Computed values

TiVGaN (P-3m1), (0001) surface
functional: learned potential, on a structure that it relaxed and DFT didn't
CO adsorption energy from a machine learning potential (structure relaxed with that potential, not DFT): -2.61 eV

neodymium rhodium arsenide NdRh2As (Cmcm), (100) surface plane
functional: learned potential, on a structure that it relaxed and DFT didn't
CO adsorption energy from a machine learning potential (structure relaxed with that potential, not DFT): -1.65 eV

manganese tin iodide MnSn2I6 (P-31m), (0001) surface plane, slab: large
functional: learned potential, on a structure that it relaxed and DFT didn't
CO adsorption energy from a machine learning potential (structure relaxed with that potential, not DFT): -0.09 eV

Pt-Zn-Al compound Pt5ZnAl2 (Cmmm), (221) surface plane
functional: learned potential, on a structure that it relaxed and DFT didn't
CO adsorption energy from a machine learning potential (structure relaxed with that potential, not DFT): -1.54 eV

Ca3Ag3SiP2 (P-62m), (10-11) surface
functional: learned potential, on a structure that it relaxed and DFT didn't
CO adsorption energy from a machine learning potential (structure relaxed with that potential, not DFT): -0.98 eV

scandium hafnium nitride Sc2HfN3 (P-3m1), (11-22) surface plane
functional: learned potential, on a structure that it relaxed and DFT didn't
CO adsorption energy from a machine learning potential (structure relaxed with that potential, not DFT): -1.79 eV

Ir2In3 (P-3m1), (0001) surface
functional: learned potential, on a structure that it relaxed and DFT didn't
CO adsorption energy from a machine learning potential (structure relaxed with that potential, not DFT): -2.02 eV

YPS4 (I4_1/acd), (101) surface plane, slab: large
functional: learned potential, on a structure that it relaxed and DFT didn't
CO adsorption energy from a machine learning potential (structure relaxed with that potential, not DFT): -0.55 eV

silver copper aluminum telluride AgCuAl2Te4 (I-4), (110) surface plane, slab: large
functional: learned potential, on a structure that it relaxed and DFT didn't
CO adsorption energy from a machine learning potential (structure relaxed with that potential, not DFT): -0.68 eV